Simulation summary

GGA-PBEsol predicts that cubic NiPbC in F-43m has a volume per atom of 15.2 Å³/atom.

MACE-MPA-0+D3(BJ) (machine-learned potential) gives triclinic Mg2BrCl3 in P-1 a volume per atom of 23.4 Å³/atom.

GGA-PBEsol gives monoclinic Ru2GeSi in P2_1 (+1% biaxial strain in the (001) plane) a volume per atom of 13.6 Å³/atom.

GGA-PBE predicts that trigonal Sn2CGe in P3m1 has a volume per atom of 22.6 Å³/atom.